Simulation summary

According to r2SCAN+D3(BJ), AsSeF (P21/m, monoclinic) has a harmonic mean of the directional hole effective masses of 0.582 mₑ.
According to optB88-vdW, CdInGaSiO6 (R3) has a harmonic mean of the directional hole effective masses of 2.420 mₑ and a ΔE_mix vs. R3 CdIn2SiO6 and R3 CdGa2SiO6 of -17.97 meV per atom.
According to MVS, SrMgO4 (C2, monoclinic) has a harmonic mean of the directional hole effective masses of 1.809 mₑ.
At the rev-vdW-DF2 level, Sr2SnS4 (P21/m, monoclinic) shows a harmonic mean of the directional hole effective masses of 0.649 mₑ.